| formula | space group | system | theory | tensile surface stress averaged over directions [N/m] |
|---|---|---|---|---|
| D022-TiGa3 | I4/mmm | (112) surface, ending in TiGa3 over TiGa3 | r²SCAN | 2.0 |
| (101) Hf4NbC4 surface | I4/m | terminated by Hf over C, Hf and C | r²SCAN | 1.0 |